We ran r²SCAN+rVV10 on In3Te [Pmmn] and found that its D(EF) with spin-orbit interaction is 0.37 per eV per atom.
When Co1 Hf1 Mg1 Ni1 [F-43m, cubic] is calculated with r²SCAN, the D(EF) with spin-orbit interaction is 0.40 per eV per atom and the atomisation energy per atom including spin-orbit effects is 4.49 eV atom⁻¹.
We ran r²SCAN on Bi1 Ga1 Sc2 [Cmcm, orthorhombic] and found that its D(EF) with spin-orbit interaction is 0.43 per eV per atom.
When B2 Mo1 W1 [I-4m2, tetragonal] is calculated with r²SCAN, the D(EF) with spin-orbit interaction is 0.30 per eV per atom.